GGA-PBEsol run on cubic Ba4O12Sn3Ti (Im-3m) (remark: doubtful: it includes the strain energy of another functional's geometry) finished: ΔE_mix vs. R3m BaTiO3 and R3m BaSnO3 = -2.320 meV per atom